Computed values

| crystal | space group | system | method | remark | result |
|---|---|---|---|---|---|
| Zn substituting for Ru at the Σ3 (111)[1-10] symmetric tilt grain boundary in RuAl with the CsCl structure | - | substituting for Ru 1.2 Å from the boundary plane, one solute atom per 0.62 nm² | DFT (r2SCAN) | not checked against measurements | energy change on moving the solute from a substitutional site in bulk RuAl to the segregation site -0.08 eV |
| Sr-Sn co-doped wurtzite AlN with 25% Sr and 25% Sn on the cation sites | - | stress-free, one quasi-random Al24Sr12Sn12N48 cell, lowest unconstrained path found for polarization reversal in 48 formula units | DFT (PBEsol) | not checked against measurements | polarization switching barrier 42.5 meV per formula unit |
| SiICH3 on a C54 TiSi2(131) surface terminated by both Si and Ti atoms (indexed with a < b < c) | - | - | r2SCAN+rVV10//rev-vdW-DF2 | the same calculation in rev-vdW-DF2 missed its lab check | formation energy w.r.t. CH4(g) + SiH4(g) + HI(g) + H2(g) -1.92 eV |
| w-aluminum nitride | - | vacancy–B defect pair (V_Al–B_Al), charge 0, C1 symmetry | RPBE at r2SCAN's lattice | the ground state's spin is unsure | shortest B–N bond length at the defect 1.585 Å |
| ordered AlSb0.5As0.5 | P-4m2 | Sb-site N (N_Sb), an ordered alloy | r2SCAN+rVV10 | - | nitrogen Bader net charge at a total defect charge of 0 -2.46 e |
| amorphous In-Ga-Zn oxide (In:Ga:Zn = 2:1:2) | - | O atom (bonded to 1 In and 3 Zn at 2.00 to 2.19 Å), defect-free, quenched sample 7 | LAK on r2SCAN geometries | such values missed their lab check; a learned potential made the glass | C_Q (e²qQ/h) of ¹⁷O -2.36 MHz |
| a free-standing (110) film of 4 cation layers cut from α-PbO2-type (Pbcn) TiO2 | - | indexed on a 4.5 × 5.5 × 4.9 Å cell, with 3 H2O taken up on each face per 35 Å² cell | r2SCAN+rVV10 | not checked against measurements; some molecules are loosely bound and turn easily; sensitive to the arrangement of H | average bond length of 3-fold coordinated O at the surface with the higher vacuum level 1.97 Å; ⟨q_Bader⟩ of O bound to 3 cations at the higher-E_vac surface -1.18 e; average bond length of OH bonded to 1 cation on the surface with the higher vacuum level 1.87 Å; average Bader charge of OH bonded to 1 cation on the surface with the higher vacuum level -0.57 e; average bond length d of OH with 2 cation neighbors on the higher-vacuum-level side 2.00 Å; average Bader charge of OH bonded to 2 cations on the surface with the higher vacuum level -0.61 e |
| vacancy-compensated Y-doped Pca2₁ HfO2, Y on 6.25% of cation sites and vacancies on 1.56% of O sites | - | clamped to the polar phase's (111) plane at -3% biaxial strain, in its own lowest orientation, one quasi-random Hf30Y2O63 cell | r2SCAN+rVV10 | - | cell volume divided by the number of cation sites 32.56 Å^3; mean of the two in-plane normal stresses (positive in tension) -12.0 GPa |
| amorphous In-Ga oxide (In:Ga = 2:1) | - | In atom (bonded to 4 O and 1 H; to 5 O without the defect; 1.95 Å from the defect) at an O vacancy holding two H (charge 0; as two H on metals; the missing O was bonded to 2 In and 2 Ga; nearest metals Ga at 2.0 Å, Ga at 2.0 Å, In at 2.6 Å, In at 2.6 Å and Ga at 3.5 Å) | DFT (r2SCAN) | not checked against measurements; a learned potential made the glass; with the core hole its sign may differ | ΔE_B(In 1s, initial state) with respect to the pristine-film In average 0.40 eV; In 1s BE shift (initial state only, same atom, defective minus pristine) -0.12 eV |
| surface of amorphous HfO2, initially bare, where 2.5 O per nm² are each replaced by 2 Br | - | recoil ejection of HfBr from the surface, kick along the outward normal to the group HfBr as a whole with ligands that it shared with its neighbours, which has 3 Hf-O, 3 Hf-Br and 1 Br-Hf bonds to the surface and whose Hf lies 1.62 Å below the highest atom, 1.19 nm² cell at 0 K | r2SCAN+rVV10 on r2SCAN geometries | not checked against measurements; a learned potential made the glass | ΔE for removal of neutral HfBr to infinity (all atoms frozen) 18.95 eV |
| gas-phase dissociation Sc(NH2)(OEt)2 → Sc(NH2)(OEt) + OEt | - | - | r2SCAN-D4//ωB97X-D3(BJ) | not checked against measurements; a structure keeps a stray imaginary mode | bond dissociation energy at 0 K 4.80 eV |
| amorphous Ti54N36O10 | - | melt-quenched, atoms at rest | r2SCAN + Kubo-Greenwood on PBEsol geometries | this method missed its lab check on glasses; one sample is partly crystalline; a learned potential made the glass | resistivity at 0 K 257 μΩ cm |
| HCOOH(ads) → HCO(ads) + OH(ads) on Ru(0001) at a 1,3-cyclohexadiene precoverage of 1.9 nm⁻² | - | 1.59 nm² cell, chd: 1,3-cyclohexadiene | optB88-vdW//rev-vdW-DF2 | the same calculation in rev-vdW-DF2 missed its lab check on clean surfaces' barriers; the clean surface's cell may differ in width | transition-state energy relative to that on the clean surface, both referenced to the gas phase -0.02 eV |
| gas-phase oxidative addition CuCp + HCl → CuHCpCl | - | - | r2SCAN-D4//ωB97X-D3(BJ) | the same calculation in ωB97M-V missed its lab check on transition metals' reaction enthalpies; a species has a lower, rearranged form; the path may end in a higher isomer of the product; a species is a high-lying triplet, not what would really form | enthalpy change from reactants to products at 298 K 3.1 kJ/mol |
| formation of AlCl2* and Cl* from AlCl3* on the Al/Rh-terminated RhAl(110) slab with Al preadsorbed at an areal density of 15.8 nm⁻² | - | 1.01 nm² cell | rev-vdW-DF2 | the surface itself rearranges | d_TS(Al-Cl), breaking bond 3.14 Å; rigid-slab imaginary frequency at the first-order saddle point, given as a positive number 63 cm⁻¹; net charge on the adsorbate at the saddle point (Bader partitioning) -1.37 e; ZPE correction to E_a,fwd -0.02 eV |
| substitutional Mg on the Ir site in amorphous Ir45Ta55 | - | mean over sites | RPBE on r2SCAN geometries | not checked against measurements; a learned potential made the glass; only 1 site gave a value; sites were chosen for an easy hop of the host's atom | activation barrier for a jump into an adjacent vacant Ir site 0.75 eV |
| cubic BN (F-43m) with a 1.56% Si fraction on the B sublattice (1.3×10²¹ cm⁻³) | - | periodic array of neutral dopants, at the undoped r2SCAN lattice, no spin-orbit coupling | DFT (r2SCAN) | the same calculation in HSE06 missed its lab check | calculated E_g(charged) − E_g(neutral) for the undoped host with as many extra electrons in jellium -0.011 eV; m*_e,opt of the undoped host at matched carrier density with jellium compensation 0.417 m_0; unscreened Drude plasma energy with the dopants replaced by jellium at the same free-electron density 2.10 eV |
| (101) surface of α-cristobalite SiO2 with 4.9 Q³ silanols/nm² | - | band of the O-H stretch of weakly hydrogen-bonded OH bonded to Si (4 modes per cell) at the reacting site after the step O-H* + MoOCl4 → O-MoOCl3* + HCl, 1.6 nm² cell | r2SCAN+rVV10 | not checked against measurements; the product may have lower forms | infrared intensity I_⊥ (per cell, field perpendicular to the surface plane) 130 km/mol |
| amorphous multicomponent oxide with In, Ga and Zn cations in a mole ratio of 1:4:1 | - | Ga atom (neighbours O at 1.84, 1.85 and 1.86 Å; H at 1.67 Å; nearest metal Zn at 2.94 Å; 1.67 Å from the defect) at an O vacancy holding one H (charge +1; as H on metal; the missing O was bonded to 3 Ga; nearest metals Ga at 1.7 Å, Ga at 1.9 Å, Ga at 2.4 Å, Ga at 3.6 Å and Ga at 3.8 Å) | HSE06 ΔSCF on r2SCAN geometries | not checked against measurements; a learned potential made the glass; without the cell's charged background, about 0.2 eV higher per unit of positive charge | gallium 2p core-level binding energy minus its mean value in the film without defects 0.38 eV |
| gas-phase reaction HfCp2Cl2 + Si(NH2)4 → Hf(NH2)CpCl2 + Si(NH2)3(cyclo[CHCHCHCHCH]) | - | second reactant: a molecular model of an amino group; surface modeled: silicon nitride | transition-state theory with Eckart tunneling on PW6B95-D3(BJ)//ωB97X-D3(BJ) | not checked against measurements; another of the model's groups binds in the highest saddle, which may lie too low | log10 k at 100 °C (high-pressure limit, k in cm³ molecule⁻¹ s⁻¹) -32.2; log10 k at 200 °C (high-pressure limit, k in cm³ molecule⁻¹ s⁻¹) -29.0; log10 k at 300 °C (high-pressure limit, k in cm³ molecule⁻¹ s⁻¹) -26.9; log10 k at 400 °C (high-pressure limit, k in cm³ molecule⁻¹ s⁻¹) -25.4 |
| HNMe2 adsorbed on bare amorphous Al2O3 | - | coverage 0.90 per nm², intact | HSE06-D3//r2SCAN+rVV10 | not checked against measurements; one small patch, and a learned potential made the glass | electronic adsorption energy ΔE_ads, exothermic negative -1.88 eV |
| 4H-silicon carbide | - | vacancy–Ge defect pair (V_C–Ge_Si), on the hexagonal site of Si and the quasi-cubic site of C, net spin 1 μB at charge +1 and 0 μB at charge 0 | hybrid DFT (HSE06) | such energies were too low in their lab check | photon energy of vertical emission on electron capture at charge +1, if radiative 0.78 eV; E_abs for electron photoemission to the conduction band from q = 0 (vertical) 2.10 eV; classical (Franck-Condon) emission energy for radiative hole capture at charge 0 1.04 eV; vertical optical ionization energy, hole to the valence band, initial charge state +1 2.36 eV |
| V_N–O complex near the Si3N4/polar Al0.25Ga0.75N interface | - | 1.4 Å into the amorphous Si3N4 from interface 2, the N face, (000-1), of Al0.25Ga0.75N against Si3N4 | DFT (r2SCAN) | one site in one model; not checked against measurements | E_pass (vs. O2 molecules, E_F at Al0.25Ga0.75N midgap, exothermic if negative) -5.00 eV; passivation reaction energy (negative if exothermic) from H2O, releasing H2 (Fermi level at mid-gap of Al0.25Ga0.75N) -2.51 eV |
| Zn_Hf defect near the interface between amorphous HfO2 and the amorphous InGaZnO4 beneath it | - | 5.5 Å into the amorphous HfO2 from interface 2, at a site bonded to 7 O | hybrid DFT (HSE06) | one site in one model | M_tot (spin) for charge state -1 1 μ_B; nearest-neighbour distance of the Zn atom (Zn–O), q = -1 1.913 Å; atomic charge of Zn in the intrinsic atomic orbital basis, charge state -1 1.54 e; largest Hirshfeld atomic magnetic moment, on O, in charge state -1 0.44 μ_B |